First-principles data

hybrid DFT (HSE06) run on missing O atom with Se added, near the boundary of amorphous SiO2 on amorphous InGaZnO4, 1.3 angstroms inside the InGaZnO4 (amorphous) from interface 1 (remark: one site in one model; this method missed its lab check) finished: isotropic 77Se hyperfine splitting constant of the atom bearing the most spin density, in the +3 charge state = 515.1 MHz